DFT results

With rev-vdW-DF2, we obtain for the reaction Ti(N(CH3)2)2(NH)* → Ti(N(CH3)2)2N* + H* on N/Ti-terminated TiN(100) (remark: this method puts whole depositions too far uphill) a reaction energy E$_{rxn}$, non-interacting separate adsorbates of 0.59 eV. Calculations on the reaction BF* + H* → HF* + B* on Rh(211) with r2SCAN+rVV10//rev-vdW-DF2 (remark: not checked against measurements; the slab's lower magnetic state isn't used) yield a reaction energy E$_{rxn}$, non-interacting separate adsorbates of 1.49 eV. Calculations on hydrogen transfer from adsorbed C$_{2}$H$_{6}$ to the N-terminated ε-TaN(10$\bar{1}$1) surface to form adsorbed C$_{2}$H$_{5}$ with RPBE//rev-vdW-DF2 (remark: not checked against measurements) yield a reaction energy E$_{rxn}$, non-interacting separate adsorbates of -0.57 eV. Calculations on the reaction CH3CH2C* → CH3CHC* + H* on Si-terminated hexagonal MoSi2(10-11) with RPBE//rev-vdW-DF2 (remark: not checked against measurements) yield a reaction energy E$_{rxn}$, non-interacting separate adsorbates of -0.06 eV. Calculations on the reaction TiCl2* → TiCl* + Cl* (further dissociation; following TiCl4 → TiCl3* + Cl* and then TiCl3* → TiCl2* + Cl*; the grafted Ti is bonded to four Ru of the surface) on uncovered Ru(0001) surface (lateral cell area of 1.01 nm²) with r2SCAN+rVV10 (remark: not checked against measurements) yield a net energy change on reaction, ΔE of 0.70 eV and a reaction energy to the product at the most stable site found of 0.64 eV. Calculations on the reaction MoOCl4 → MoOCl3* + Cl* at a full inhibitor layer of butylphosphonic acid (bound by BuPO3H2 → PC4H10O3* + ½ H2; 5.4 per nm²) on bare W(110) slab (slab cell with a surface area of 1.48 nm²) with rev-vdW-DF2//r2SCAN+rVV10 (remark: not checked against measurements; includes a rearrangement of the surface; the inhibitors move aside, over an unknown barrier) yield a reaction energy with the products still adsorbed, referenced to the separated reactants of -0.98 eV. With rev-vdW-DF2//r2SCAN+rVV10, we obtain for the reaction [C6H4N3]* + HfCp(NMe2)3 → NMe2* + [C6H4N3]Hf(C5H5)(NMe2)2 (HfCp(NMe2)3 = (cyclopentadienyl)tris(dimethylamido)hafnium) at a full inhibitor layer of benzotriazole (bound by benzotriazole + OH* → C6H4N3* + H2O; 2.1 per nm²) on amorphous SiO2 with 4.1 OH per nm² (1.45 nm² cell) (remark: not checked against measurements; one patch of a glass that a learned potential made; the slab has a lower form) a reaction energy with the products still adsorbed, referenced to the separated reactants of -1.24 eV. With HSE06-D3(BJ)//r2SCAN+rVV10, we obtain for the reaction O-H* + MoCl5 → O-MoCl4* + HCl at a full inhibitor layer of bis(dimethylamino)dimethylsilane (bound by SiMe2(NMe2)2 + H* → SiC4H12N* + C2H7N; 2.0 per nm²) on amorphous TiO2 with 4.1 OH per nm² (1.46 nm² cell) (remark: not checked against measurements; one patch of a glass that a learned potential made) a reaction energy with the products still adsorbed, referenced to the separated reactants of -1.22 eV and a reaction energy to the fully separated products, referenced to the separated reactants of -0.87 eV. With r2SCAN+rVV10, we obtain for the reaction O-H* + Mo(NtBu)2(NMe2)2 → O-Mo(NtBu)2(NMe2)* + HNMe2 (Mo(NtBu)2(NMe2)2 = bis(tert-butylimido)bis(dimethylamido)molybdenum) at a full inhibitor layer of ethanol (bound by EtOH + OH* → C2H5O* + H2O; 5.4 per nm²) on amorphous Al$_{2}$O$_{3}$ film surface with an areal OH density of 7.2/nm² (slab cell with a surface area of 1.11 nm²) (remark: not checked against measurements; a surface atom is drawn up, over an unknown barrier; one patch of a glass that a learned potential made; the slab has a lower form) a reaction energy with the products still adsorbed, referenced to the separated reactants of 1.08 eV. With rev-vdW-DF2//r2SCAN+rVV10, we obtain for the reaction C5H13O2Si* + H* → C3H8 + C2H6O2Si* at a full inhibitor layer of trimethoxy(propyl)silane (bound by Si(nPr)(OMe)3 + H* → SiC5H13O2* + CH4O; 1.6 per nm²) on amorphous Ta2O5 with 4.7 OH per nm² (1.27 nm² cell) (remark: r2SCAN+rVV10 missed its lab check on layers' densities and losses; one patch of a glass that a learned potential made; the gaseous product is hardly bound there; the slab has a lower form) an energy change of reaction, with the products still adsorbed of 1.25 eV. With rev-vdW-DF2//r2SCAN+rVV10, we obtain for the reaction GeH3* → GeH2* + H* (decomposition of an adsorbed fragment; the group's H moves to a surface Si atom that is two bonds from its site, and its Ge atom bonds to a surface Si atom that is bonded to its site) at the two atoms of one dimer (Si-GeH3 and Si-H) on otherwise adsorbate-free Si(001)-2×1 at +3.0% in-plane strain (lateral cell area of 2.51 nm²) (remark: not checked against measurements; a bare dimer is flat rather than buckled in some state; on this stretched face a flat dimer may be lower) a reaction energy to the product at the most stable site found of -0.85 eV. Calculations on the etch step *MoCl3 + *Cl → MoCl4(g) (the Mo is an adatom, and takes Cl from the terrace) on Mo(110) bearing 3.6 terrace Cl per nm² (A = 1.12 nm² per surface cell) with RPBE//r2SCAN+rVV10 (remark: not checked against measurements; the open-shell product is less sure) yield an energy change of reaction through to fully separated products of 3.20 eV and a desorption energy of the gas-phase product from its most stable adsorbed configuration found of 3.46 eV. With HSE06-D3(BJ)//r2SCAN+rVV10, we obtain for the reaction O-H* + HfCp(OMe)3 → O-Hf(C5H5)(OMe)2* + MeOH (HfCp(OMe)3 = (cyclopentadienyl)trimethoxohafnium) at a full inhibitor layer of bis(dimethylamino)dimethylsilane (bound by SiMe2(NMe2)2 + H* → SiC4H12N* + C2H7N; 1.7 per nm²) on amorphous HfO2 with 6.7 OH per nm² (1.19 nm² cell) (remark: not checked against measurements; includes a rearrangement of the surface; one patch of a glass that a learned potential made) a reaction energy with the products still adsorbed, referenced to the separated reactants of -0.99 eV and a reaction energy to the fully separated products, referenced to the separated reactants of -0.36 eV. With optB88-vdW//rev-vdW-DF2, we obtain for loss of one H atom from adsorbed Nb(CH$_{3}$) to the surface, forming Nb(CH$_{2}$)* and H*, on Si-terminated NbSi$_{2}$(10$\bar{1}$2) (remark: this method puts whole depositions too far uphill) a reaction energy E$_{rxn}$, non-interacting separate adsorbates of 0.03 eV. With optB88-vdW//rev-vdW-DF2, we obtain for loss of one H atom from adsorbed C$_{2}$H$_{4}$ to the surface, forming CH$_{2}$CH* and H*, on Si-terminated CoSi$_{2}$(111) (remark: not checked against measurements) a reaction energy E$_{rxn}$, non-interacting separate adsorbates of -0.20 eV. Calculations on the reaction acac* → CH3CCHC(CH3)O* + O* on Al/Sc-terminated Al3Sc(111) (acac: acetylacetonate) with rev-vdW-DF2 (remark: not checked against measurements) yield a reaction energy E$_{rxn}$, non-interacting separate adsorbates of -1.69 eV. With r2SCAN+rVV10//rev-vdW-DF2, we obtain for SiHOCH(CH$_{2}$N(CH$_{3}$)$_{2}$)(CH$_{3}$)* → dmap* + SiH* on Ni(111) (dmap: 1-dimethylamino-2-propoxide) (remark: not checked against measurements) a reaction energy E$_{rxn}$, non-interacting separate adsorbates of 0.01 eV. Calculations on the reaction cyclo[C(CH2CH3)(SiH3)CHCHCHCH]* → (EtCp)* + SiH3* on Si-terminated NiSi2(111) with rev-vdW-DF2 (remark: not checked against measurements) yield a reaction energy E$_{rxn}$, non-interacting separate adsorbates of -0.85 eV. With optB88-vdW//rev-vdW-DF2, we obtain for PH* → H* + P* on Al/Co-terminated CoAl(110) (remark: not checked against measurements) a reaction energy E$_{rxn}$, non-interacting separate adsorbates of -0.69 eV. Calculations on the reaction La-O + HF → La-F + H-O of one molecule with one La-O bond in LaAlO$_{3}$ (amorphous) (attack at La in 8-fold O coordination, breaking a typical 2.5 Å bond to O, which has 1 Al and 3 La nearest neighbors and bond angles of 92°, 98° and 104° with that bond) with r2SCAN on r2SCAN+rVV10 geometries (remark: the same calculation in r2SCAN+rVV10 missed its lab check on reaction energies; a learned potential made the glass; other bonds change too; the search is unsure in glasses with a metal; the molecule falls apart with no barrier) yield a Δ$_{r}$E relative to the infinitely separated molecule and glass, negative if exoergic of -0.95 eV. Calculations on Ti–ring bond cleavage on Al-terminated Al$_{3}$Ti(110) (Ti(cyclo[CCHCHCHCH])Cl$_{3}$* → TiCl$_{3}$* + cyclo[CCHCHCHCH]*) with optB88-vdW//rev-vdW-DF2 (remark: this method puts whole depositions too far uphill) yield a reaction energy E$_{rxn}$, non-interacting separate adsorbates of 0.61 eV. Calculations on the reaction Si-N + H2S → Si-SH + H-N of one molecule with one Si-N bond in hydrogenated amorphous silicon carbonitride (SiCN:H) with 39% H (modelled as Si36N22C28H54) (at one 1.71 Å bond picked for a low transition state, with the attacked Si bonded to 4 N, and the leaving N to 1 H and 2 Si at angles of 112° and 127° to the bond) with PBE0-D3(BJ) on r2SCAN+rVV10 geometries (remark: the same calculation in r2SCAN+rVV10 missed its lab check on reaction energies; the glass is a bond-switching model; the attacked bond doesn't fully break; the product is barely a minimum) yield a Δ$_{r}$E relative to the infinitely separated molecule and glass, negative if exoergic of 0.03 eV. Calculations on the dissociation of adsorbed SiBrI into adsorbed SiI and adsorbed Br on the Si-terminated (021) surface of C49-TiSi$_{2}$ (indexed with a < c < b) with r2SCAN+rVV10//rev-vdW-DF2 (remark: not checked against measurements) yield a reaction energy E$_{rxn}$, non-interacting separate adsorbates of -0.98 eV. Calculations on the reaction [C4H9S]* + HfCl4 → Cl* + [C4H9S]HfCl3* at a full inhibitor layer of butanethiol (bound by BuSH → C4H9S* + H*; 4.4 per nm²) on unpassivated (010)-oriented NiSi (Pnma axes, with b the smallest lattice constant) (slab cell with a surface area of 1.13 nm²) with rev-vdW-DF2//r2SCAN+rVV10 (remark: not checked against measurements; other bonds change too; the slab has a lower form) yield a reaction energy with the products still adsorbed, referenced to the separated reactants of -0.63 eV and a reaction energy to the fully separated products, referenced to the separated reactants of 1.30 eV. Calculations on dissociation of adsorbed AlClI$_{2}$ into AlI$_{2}$* and Cl* on Al-terminated θ-CuAl$_{2}$(001) with RPBE//rev-vdW-DF2 (remark: this method puts whole depositions too far uphill) yield a reaction energy E$_{rxn}$, non-interacting separate adsorbates of 0.02 eV. With rev-vdW-DF2, we obtain for the reaction SiI* + H* → HI* + Si* on Cu(111) (remark: not checked against measurements) a reaction energy E$_{rxn}$, non-interacting separate adsorbates of 1.31 eV. With ωB97M-V//r2SCAN+rVV10, we obtain for the ligand transfer F* + Al(CH3)3 → CH3* + AlF(CH3)2, which hands CH3 to a top Ca atom (originally bonded to 7 F) on CaF$_{2}$(111) (A = 1.52 nm² per surface cell) (remark: not checked against measurements; the ligand ends on another atom) an energy of the separated products relative to the separated reactants of 1.06 eV. Calculations on the reaction SiCl2N(C(CH3)(NCH(CH3)2))(CH(CH3)2)* → iPr-amd* + SiCl2* on Ni-terminated δ-Ni2Si(100) (axes b < a < c) (iPr-amd: N,N'-diisopropylacetamidinate) with optB88-vdW//rev-vdW-DF2 (remark: not checked against measurements) yield a reaction energy E$_{rxn}$, non-interacting separate adsorbates of -0.06 eV. Calculations on the reaction Ge-H* + HfCl4 → Ge-Cl* + HfHCl3 on (2×1)-reconstructed Si$_{0.5}$Ge$_{0.5}$(100) with each dimer atom capped by one H (slab cell with a surface area of 1.22 nm²) with ωB97M-V//r2SCAN+rVV10 (remark: not checked against measurements; one random arrangement of the alloy) yield a reaction energy with the products still adsorbed, referenced to the separated reactants of 0.41 eV, a reaction energy to the fully separated products, referenced to the separated reactants of 1.26 eV and an energy required to desorb the gaseous product of 0.86 eV. With r2SCAN+rVV10//rev-vdW-DF2, we obtain for loss of one Cl atom from adsorbed MoCl$_{5}$ to the surface, forming MoCl$_{4}$* and Cl*, on Si-terminated Mo$_{5}$Si$_{3}$(110) (remark: this method puts whole depositions too far uphill; a bond is so stretched that an adsorbate may be little more than its pieces) a reaction energy E$_{rxn}$, non-interacting separate adsorbates of -1.15 eV. Calculations on the reaction Ir(cod)* → Ir* + cod* on Ir(211) (cod: 1,5-cyclooctadiene) with r2SCAN+rVV10//rev-vdW-DF2 (remark: this method puts whole depositions too far uphill) yield a reaction energy E$_{rxn}$, non-interacting separate adsorbates of 0.09 eV. With rev-vdW-DF2//r2SCAN+rVV10, we obtain for the reaction SiHCl(g) → SiHCl* (addition to dangling bonds; the Si atom bridges the two sites) at an atom of a step's edge and the lower terrace's nearest (bare Si and bare C) on otherwise H-covered 4H-SiC(000-1) with bilayer steps (2.62 nm² cell) (remark: not checked against measurements) a reaction energy relative to the separated reactants of -4.70 eV.